DFT results

| formula | space group | case | functional | remark | result |
|---|---|---|---|---|---|
| a-HfO2 (6.7 OH/nm²) | - | reaction O-H* + HfCp(NMe2)3 → O-Hf(C5H5)(NMe2)2* + HNMe2 (HfCp(NMe2)3 = (cyclopentadienyl)tris(dimethylamido)hafnium) at a full inhibitor layer of methanesulfonic acid (bound by MeSO3H + OH* → CH3SO3* + H2O; 4.2 per nm²), 1.19 nm² of surface per supercell | HSE06-D3(BJ)//r2SCAN+rVV10 | not checked against measurements; a product has no bond to the surface, and might desorb; a surface atom is drawn up, over an unknown barrier; one patch of a glass that a learned potential made | ΔE_r for forming the adsorbed products from the non-interacting reactants 0.35 eV; reaction energy from the separated reactants to the separated products 0.26 eV |
| Ti(N(CH3)2)2Cl2 adsorbed on Al-terminated Al3Ti(110) | - | - | r2SCAN+rVV10//rev-vdW-DF2 | the same calculation in rev-vdW-DF2 missed its lab check on binding energies | ΔG_ads (harmonic approximation, 200 °C, 10 Pa) -0.53 eV; ΔG_ads (harmonic approximation, 300 °C, 10 Pa) -0.18 eV; ΔG_ads (harmonic approximation, 400 °C, 10 Pa) 0.18 eV |
| decomposition of surface-bound CH3CH2C(O)CHCHCHCHCH to surface-bound CH3CH2C(O)CHCHCCHCH and hydrogen adatom on Mo(110) | - | - | harmonic transition-state theory on rev-vdW-DF2 | this method missed its lab check on barriers | log10(k_f/s⁻¹) at 200 °C 10.2; log10(k_f/s⁻¹) at 300 °C 10.8; log10(k_f/s⁻¹) at 400 °C 11.2; common logarithm of the rate constant of the back reaction in s⁻¹ per site, at 300 °C and unit coverages 5.6 |
| amorphous SiO2 with 4.1 Si-CH3 groups/nm² | - | B atom (in BF2; bonded to 2 F, and to C of the surface) of reacted BF3 (split into CH3BF2 (with CH3 from the slab, with no bond to the surface) and F (on Si)), 0.69 nm⁻² coverage | r2SCAN ΔSCF on r2SCAN+rVV10 geometries | its lab check passed, but had no case like this; one small patch, and a learned potential made the glass; other products may be lower | binding energy E_b of the boron 1s level with respect to the vacuum level of the surface without adsorbates (calibrated to one measured line) 198.61 eV |
| Co(CH3C(O)CHC(CH2)O) adsorbed on Al/Co-terminated CoAl(110) | - | - | rev-vdW-DF2 | - | Bader net charge Q_ads -1.35 e; adsorption-induced work function change at a coverage of one adsorbate per 0.91 nm² -0.47 eV; largest harmonic frequency of the adsorbed species 3085 cm⁻¹ |
| interstitial hydrogen close to the interface between Al2O3 and Al0.25Ga0.75N(0001) | - | z = 5.0 Å into the a-Al2O3 from interface 1, Al0.25Ga0.75N Ga face (0001) against amorphous Al2O3, coordination 1 O (q = +1) and 2 Al (q = -1) | DFT-HSE06 | one site in one model; the H stays a proton, with its electrons on the stack's own atoms; this method missed its lab check | isotropic 27Al hyperfine splitting constant of the atom bearing the most spin density, in the 0 charge state 366.4 MHz |
| wurtzite Al0.67Sc0.33N(0001) film sandwiched between Ti-terminated TiN(111) electrodes under short-circuit conditions | - | 8 cation planes thick, ordered alloy with zigzag chains of the rarer cation, rock-salt TiN strained to fit the film, single domain, with 1/3 N added for each outermost cation at its top interface, polarized away from the top interface, planes counted from the interface that the polarization points away from | r2SCAN+rVV10 | not checked against measurements; the electrode is strained by up to 5.6%; an interface reacted | mean net Bader charge on the cations of cation layer 7 2.22 e; mean net Bader charge on the cations of cation layer 8 1.72 e |
| gas-phase reaction BMe2(NiPr2) → BHMe2 + iPrN=CMe2 | - | - | CCSD(T)//PBE0-D3(BJ) | not checked against measurements | heat of reaction at 298 K (ΔH, negative if exothermic) 190.3 kJ/mol |
| rutile SnO2 | P42/mnm | Ga on Sn's site, charge 0, spin 1/2, about C2v symmetry, nucleus: Sn with 6 O at 2.02 to 2.19 Å, 2.19 Å from the atom with the most spin, mean of 2 alike | DFT-HSE06 | the isotropic part lacks core polarization | smallest-magnitude principal value of the ¹¹⁹Sn hyperfine tensor 111 MHz; principal ¹¹⁹Sn hyperfine coupling constant of intermediate magnitude 116 MHz; tin-119 hyperfine tensor eigenvalue with the largest absolute value 133 MHz |
| Al0.75Sc0.25N (wurtzite), B content 8.33% of cation sites | - | (0001) growth plane, +2% biaxial strain, one quasi-random Al32Sc12B4N48 simulation cell, free of domain walls | DFT-r2SCAN | not checked against measurements | 33 component of the piezoelectric stress tensor e 2.75 C/m2; 31 component of the piezoelectric stress tensor e -0.50 C/m2; 15 component of the piezoelectric stress tensor e -0.10 C/m2; effective piezoelectric stress coefficient e31,f of a clamped film -2.08 C/m2 |
| hcp Ca | P63/mmc, no. 194 | - | RPBE + Boltzmann transport | - | phonon-limited electrical resistivity along a at 673 K 16.1 μΩ-cm; c-axis phonon-limited resistivity at 673 K 13.2 μΩ-cm; direction-averaged phonon-limited resistivity at 673 K 15.0 μΩ-cm |
| Ga–O bond cleavage in Ga(OH)F(H2O)-OGa(OH)2(H2O) (a cluster model of Ga2O3) by HF together with H3O⁺ in aqueous solution | - | 3 additional explicit water molecules, 1 M preassociated etchant, incoming ligand binds to the metal first | ωB97M-V/C-PCM//B3LYP-D4 | this method missed its lab check; includes the metal's uptake of water; the metal may hold too few waters; forms with a further bridge, which can be much lower, were left out | complexation free energy at 25 °C (reactant complex minus separated reactants) -34.7 kJ/mol; Gibbs free energy of the first transition state (Ga-F bond formation) relative to the separated reactants at 25 °C -24.5 kJ/mol; ΔG(separated reactants → intermediate) at 25 °C, with the bond still intact and a new ligand other than water on the metal -90.2 kJ/mol; G(TS2) − G(separated reactants) for Ga–O bond breaking with H transfer at 25 °C -18.1 kJ/mol; free energy of the product complex with respect to the isolated reactants at 25 °C -41.2 kJ/mol |
| reaction Ru(PhEt)(chd)* → Ru(cyclo[CH2CHCHCHCHCH])(PhEt)* + H* on Ru(0001) precovered with 5.0 H per nm² | - | 1.59 nm² cell, PhEt: ethylbenzene, chd: 1,3-cyclohexadiene | harmonic transition-state theory on r2SCAN+rVV10//rev-vdW-DF2 | the same calculation in rev-vdW-DF2 missed its lab check on clean surfaces' barriers; the search may have missed a lower arrangement of the layer; any barrier to entering the layer is left out; may be too fast, as any rise to the separated fragments isn't counted | log10 of the reactive sticking coefficient at 300 °C, neglecting site blocking by the layer 0.0 |
| the reaction Si2H6* + I* → SiH3SiH2* + HI* on Cu(111) | - | - | harmonic transition-state theory on optB88-vdW//rev-vdW-DF2 | the same calculation in rev-vdW-DF2 missed its lab check on barriers; close to its periodic image, so may depend on the cell's size; only an estimate, as no saddle converged | common logarithm of the rate constant of the back reaction in s⁻¹ per site, at 300 °C and unit coverages 11.3 |
| phi-AgIn2 | I4/mcm | r2SCAN structure | r2SCAN + spin-orbit coupling + Boltzmann transport with a constant mean free path | not checked against measurements | transverse orbital magnetoresistance Δρ/ρ at Bλ = 100 T nm (averaged over three axes) 3.3 %; transverse orbital magnetoresistance Δρ/ρ at Bλ = 1000 T nm (averaged over three axes) 75 %; longitudinal orbital MR (three-axis average, field × mean free path = 100 T nm) 1.9 %; longitudinal orbital MR (three-axis average, field × mean free path = 1000 T nm) 32 % |
| an isolated pair of neutral S and Nb atoms | - | lowest electronic state found, head-on collision, by centre-of-mass energy | scalar-relativistic LDA | not checked against measurements | closest-approach distance at 1000 eV 0.533 Å; closest-approach distance at 3000 eV 0.363 Å |